r²SCAN+rVV10 gives cubic ordered Mg<sub>0.25</sub>Zn<sub>0.75</sub>Se (space group P-43m) a formation enthalpy of -0.97 eV per atom.

r²SCAN+rVV10 predicts that orthorhombic InMgY<sub>3</sub>CaSe<sub>8</sub> (space group Pmc2<sub>1</sub>) has a formation enthalpy of -1.82 eV per atom.